Calculated properties

α-PbO2-type TiO2 with 2 In substituted for Ti and 1 O vacancy per 16 formula units (most stable of the configurations tested, unstressed, P1 space group) was studied in r²SCAN+rVV10 (remark: not checked against measurements; the α-PbO2-type cell's phonons weren't tested), where its mean bond length of Ti equals 1.927 Å, its effective coordination number of Ti equals 5.3, its mean bond length of In equals 2.149 Å and its effective coordination number of In equals 5.8.
hydroxylated monoclinic ZrO2 (001) slab, 7.5 bridging OH per nm², 1.9 OH per nm² replaced by Br (lateral cell area of 1.07 nm²) was studied in HSE06//r²SCAN+rVV10, where its highest occupied level of the slab's upper half (relative to vacuum) equals -7.62 eV and its lowest unoccupied level of the slab's upper half (relative to vacuum) equals -2.92 eV.
ethanoic acid adsorbed on the clean (100) face of NiO (undissociated, 0.73 molecules/nm²) was studied in r²SCAN+rVV10 (remark: no Hubbard U; at best metastable, as a reacted form is lower in r2SCAN+rVV10), where its shortest bond from adsorbate O to surface Ni equals 2.02 Å, its shortest hydrogen bond (O-H···O, from the adsorbate's H to the acceptor) equals 1.38 Å, its largest change in O-H bond length on adsorption equals 0.114 Å, its largest change in C-O bond length on adsorption equals -0.055 Å and its largest change in C-C bond length on adsorption equals -0.001 Å.
Within harmonic transition-state theory on rev-vdW-DF2, the reaction dmap* → CH3N(CH3)CH2C(CH3)O* + H* on Al/Ni-terminated NiAl(110) precovered with 2.4 dmap per nm² (1.64 nm² cell, dmap: 1-dimethylamino-2-propoxide) (remark: this method missed its lab check on clean surfaces' barriers; the layer rearranges into a higher form than its reference, and a lower one may exist; the layer has a lower arrangement that the search missed) is found to have a log10 of the forward rate constant in s⁻¹ (200 °C) of 2.3, a log10 of the forward rate constant in s⁻¹ (300 °C) of 3.9 and a log10 of the forward rate constant in s⁻¹ (400 °C) of 5.1.
one additional N atom incorporated in an amorphous Ta75Si25 matrix (in one cell, at the highest saddle of the easiest endless path, with nearby atoms Ta 1.93, Ta 1.95, Ta 2.03, Ta 2.38 Å away) was studied in r2SCAN (remark: a learned potential made the glass), where its Bader charge of N equals -1.55 e, its rough partial volume of N equals 9.6 Å³ and its largest displacement of a host atom (one of Ta) equals 0.45 Å.
Cleavage through a sheet of Te on Rh sites in the (111) plane of Rh (space group Fm-3m) (4.0 Te per nm² or 1 per 4 primitive cells of the plane, neutral cell, cut between atomic planes 2.19 Å apart) was studied in r²SCAN+rVV10 on r²SCAN geometries (remark: not checked against measurements), where its change in the rigid work of separation per Te atom (from the pure crystal's) equals -1.89 eV, its peak traction (in rigid separation, estimated at r2SCAN's peak opening) equals 28.0 GPa and its relative change in the peak traction (from the pure crystal's, estimated at r2SCAN's peak opening) equals -24.5 %.
V_Ge near the interface of SiO2 on a strain-relaxed Si0.25Ge0.75(001) substrate (at a depth of 3.3 Å in the Si0.25Ge0.75 from interface 2, with 3 Ge + 1 Si as nearest neighbors) was studied in HISS (remark: one site in one model; shallow levels aren't counted; the defect moves or rebonds away from this site; a nearby site is lower; a lower state of another sort isn't counted; its rebonding leaves an atom further out short of a bond), where its stable charge with the Fermi level at the VBM of Si0.25Ge0.75 equals 0.00 e and its stable charge with the Fermi level at the CBM of Si0.25Ge0.75 equals -4 e.
Within binary-encounter-Bethe (BEB) theory on G0W0 levels//ωB97X-D3(BJ), gaseous [LiCl]2 (name: lithium chloride dimer) (remark: not checked against measurements) is found to have a total electron-impact ionization cross section at 12 eV of 0.444 Å², a total electron-impact ionization cross section at 15 eV of 2.53 Å², a total electron-impact ionization cross section at 20 eV of 5.31 Å², a total electron-impact ionization cross section at 30 eV of 8.52 Å², a total electron-impact ionization cross section at 50 eV of 10.5 Å² and a total electron-impact ionization cross section at 70 eV of 10.6 Å².
gaseous CaCl2 (name: calcium dichloride) was studied in binary-encounter-Bethe (BEB) theory on G0W0 levels//ωB97X-D3(BJ) (remark: this method missed its lab check), where its peak total electron-impact ionization cross section equals 10.8 Å².
Sb_1 on monolayer WSe2 was studied in r²SCAN+rVV10 (remark: this method missed its lab check on barriers), where its hopping diffusion barrier in the easiest direction equals 0.011 eV.
Within DD-RSH-CAM, tin incorporated on the titanium sublattice in Pb2ZrTiO6 (space group R3m) is found to have a transition level above valence band (+1/0) of 0.18 eV.
Within PBEsol (partly with r²SCAN force constants) + T-matrix and Boltzmann transport, carbon incorporated on the oxygen sublattice in rutile GeO2 (space group P42/mnm) (q = -1, spin 1/2, defects at 1×10²⁶ m⁻³, phonon-electron scattering omitted, mean over crystal directions) (remark: the same calculation in r2SCAN missed its lab check on dopants that give free carriers; the defect's scattering is probably a little low; leaves out scattering by the defect's spin or reorientation) is found to have a lattice thermal conductivity at 300 K (with only the defect's force-constant change) of 41.0 W/(m K).
a Ge vacancy near the interface of SiO2 on Si0.75Ge0.25(001) strained to Si (4.7 Å into the Si0.75Ge0.25 from interface 2, at a site bonded to 1 Ge + 3 Si) was studied in HSE06 (remark: one site in one model; the defect moves or rebonds away from this site; this method missed its lab check), where its isotropic Si-29 hyperfine coupling of the atom with the most spin (charge state -1) equals -286.7 MHz.
Within G0W0@ωB97X-D3(BJ)//ωB97X-D3(BJ), gaseous MoCp2Me2 (name: bis(cyclopentadienyl)dimethylmolybdenum) (remark: not checked against measurements) is found to have a binding energy of occupied level 13 (counted from the highest, with levels of like energy grouped) of 17.6 eV, a binding energy of occupied level 14 (counted from the highest, with levels of like energy grouped) of 18.0 eV, a binding energy of occupied level 15 (counted from the highest, with levels of like energy grouped) of 18.4 eV, a binding energy of occupied level 16 (counted from the highest, with levels of like energy grouped) of 20.3 eV, a binding energy of occupied level 17 (counted from the highest, with levels of like energy grouped) of 20.8 eV and a binding energy of occupied level 18 (counted from the highest, with levels of like energy grouped) of 22.7 eV.
Within ωB97M-V/SMD//B3LYP-D4 with no outer waters, [Co(C2HO4)(H2O)5]²⁺(aq) (octahedral, singlet, ligand bound by 1 carboxyl O, protonated at carboxyl O; ligand, in any protonation state: oxalate) is found to have an intrinsic atomic orbital charge on Co of 1.51 e, an intrinsic atomic orbital charge on the oxalate ligand of -0.57 e, a mean intrinsic atomic orbital charge per water ligand of 0.21 e and an intrinsic atomic orbital charge on the most positive H of 0.457 e.
Nitrogen incorporated on the oxygen sublattice adjacent to indium incorporated on the tin sublattice in cassiterite (SnO2) (charge +3, C1 symmetry, local vibrational mode: the highest of 2 found about its light atoms) was studied in r2SCAN (remark: its lab check passed, but had no case like this), where its isotope shift of the harmonic wavenumber (¹⁵N in place of ¹⁴N at the defect's N) equals -19.4 cm-1 and its isotope shift of the harmonic wavenumber (¹⁸O in place of ¹⁶O at an O 1.35 Å from the defect's N) equals -20.0 cm-1.